First-principles data

TASK on r2SCAN geometries run on monoclinic β-Ga2O3 (C2/m) with 2.78% of the O atoms replaced by I (1.6×10²¹ cm⁻³), periodic array of neutral dopants, site beside 3 Ga (1 of them tetrahedral), at the undoped r2SCAN lattice, no spin-orbit coupling (remark: not checked against measurements; forms that distort the whole host were lower; the valence band edge is ill-defined) finished: calculated mean energy of the I p level in the gap (above the valence band edge) = 0.59 eV, calculated bottom of the I p level in the gap (above the valence band edge) = 0.20 eV, calculated top of the I p level in the gap (above the valence band edge) = 0.89 eV, occupancy f of the I-p gap level = 100 %, share on I of the I p level in the gap = 38 %
HSE06 on r2SCAN geometries run on ZnO (P63mc) with Lu on 2.78% of the Zn sites (1.2×10²¹ cm⁻³), periodic array of neutral dopants, at the undoped r2SCAN lattice, no spin-orbit coupling (remark: this method missed its lab check) finished: Burstein–Moss shift of the undoped host at the same electron concentration in the rigid-band approximation = 1.320 eV, Drude effective mass of the dopant-free host with as many conduction electrons, modelled with rigid bands = 0.447 m₀, bare plasma energy for the same number of electrons in the rigid bands of the undoped host = 1.90 eV
HSE06 run on Al2SiO5/GaN(0001), O atom (bonded to 3 Al at 1.76 to 1.95 Å; 2.7 Å into the amorphous Al2SiO5 from the interface at the Ga face (0001) of GaN) in a stack (remark: one small model of the interface) finished: O IAO charge (ground state) = -0.92 e
one-shot HSE06 on r2SCAN+rVV10 orbitals and geometries run on m-ZrO2 (-101) slab in vacuum (P21/c, 8 cation layers), 35 Å² surface cell, 1 HF added to each of the top and bottom faces (remark: not checked against measurements; sensitive to the arrangement of H; the k-mesh can miss a band edge) finished: VBM depth below the mean vacuum level of the two faces = 8.36 eV, mean electron affinity of the two faces = 2.91 eV, calculated Eg (counting any surface states) = 5.5 eV
ωB97X-D3(BJ) run on gas-phase reaction SiCl4 + N2H4 → SiCl3NHNH2 + HCl finished: entropy of activation at 298 K and 1 bar (singlet pathway, from separated reactants) = -154.3 J/(mol K), zero-point vibrational energy contribution to the enthalpy of activation from separated reactants along the singlet path = 3.2 kJ mol⁻¹
r²SCAN run on In-Ga-Zn oxide (amorphous, 2:3:1 metal atomic ratio), In atom (bonded to 6 O; 3.97 Å from the defect) at an O vacancy holding one H (charge -1; as H on metal; the missing O was bonded to 2 In, 1 Ga and 1 Zn; nearest metals In at 1.5 Å, In at 1.8 Å, In at 2.6 Å, In at 2.8 Å and Ga at 3.4 Å) (remark: not checked against measurements; a learned potential made the glass; metals trap two of the electrons, and in HSE06 such forms are almost never as stable as charge +1; without the cell's charged background, about 0.2 eV higher per unit of positive charge; with the core hole its sign may differ) finished: initial-state In 1s binding energy relative to the average for indium in the defect-free film = -0.15 eV, In 1s binding energy shift in the initial-state approximation, relative to the same atom without the defect = 0.02 eV
HSE06 run on interstitial H near the interface of amorphous ZrO2 on amorphous Al2O3, 0.6 Å into the amorphous Al2O3 from interface 1, bonded to 1 O at charge +1, bonded to 1 Al + 1 Zr at charge -1, Fermi level at the VBM of amorphous ZrO2, against H2 molecules (remark: one site in one model; the H stays a proton, with its electrons on the stack's own atoms; not checked against measurements) finished: defect formation energy in charge state 0 = 1.40 eV
r2SCAN+rVV10//rev-vdW-DF2 run on CH2OH* dissociation into CH2* and OH* on the Ni/Si-terminated NiSi(111) surface (remark: the same calculation in rev-vdW-DF2 missed its lab check) finished: Ea from the adsorbed reactant = 0.60 eV